Computed values

r2SCAN shifted to the HSE06 gap gives Ac2 Li1 S6 Ta1 (R-3, rhombohedral) a calculated absorption threshold measured from the band-gap energy of 0.20 eV, an absorption threshold for vertical transitions at α = 10 μm⁻¹ of 2.21 eV, a 589 nm absorption coefficient due to k-conserving transitions of 4.7 per μm and an ideal solar cell efficiency for a 0.5 μm thick absorber with direct absorption only of 22.4 %. r2SCAN+rVV10 gives As2 O11 Te3 (P-1, triclinic) an effective mass of electrons of 1.10 m_e. r2SCAN with spin–orbit coupling gives C6H8N10O10 (P-1, triclinic) a spin-orbit-induced spin splitting in the valence band of 0.00 meV, a k-linear spin-splitting coefficient of the valence band of 0.00 eV Å, a conduction-band spin splitting of 0.00 meV and a spin-splitting parameter α of the conduction band of 0.00 eV Å. r²SCAN gives LaNi2SbP (P4/nmm) a closest Ni–P contact distance of 2.32 angstrom, a closest Ni–Sb contact distance of 2.52 angstrom and a closest La–P contact distance of 3.10 angstrom.